First-principles data

[r2SCAN] interstitial hydrogen in amorphous indium gallium oxide (In:Ga = 1:2), 180-atom sample no. 7 (remark: a learned potential made the glass; not checked against measurements): arithmetic mean of the energies at all O sites, relative to the lowest-energy form found, at charge +1 = 1.01 eV